First-principles data

According to r²SCAN on HSE06 geometries, N on O's site next to interstitial H in monoclinic ZrO2 (space group P21/c) (charge +1, spin 1/2, on the O site with 3 Zr at a mean 2.09 Å, about C1 symmetry, nucleus: Zr with 6 O at 2.10 to 2.22 Å, 1 N at 2.22 Å and 1 H at 2.38 Å, 2.22 Å from the atom with the most spin) (remark: this charge is never the stable one; the isotropic part lacks core polarization; in a test radical the isotropic part was over 25% off the all-electron value) has an axial ⁹¹Zr hyperfine coupling b (A∥ = a + 2b) of -1.48 MHz.

At the r²SCAN on HSE06 geometries level, Fe incorporated on the Hf sublattice in HfZrO4 (space group Pc, #7) (polar orthorhombic phase, Hf and Zr in alternate (001) planes, charge +2, spin 2, about C1 symmetry, nucleus: Zr with 7 O at 2.01 to 2.35 Å, 3.28 Å from the atom with the most spin) (remark: hardly checked against measurements for such a metal; a lower, rearranged state exists; the ground state is unsure; the isotropic part lacks core polarization; in a test radical the isotropic part was over 25% off the all-electron value) shows an axial ⁹¹Zr hyperfine coupling b (A∥ = a + 2b) of -0.69 MHz.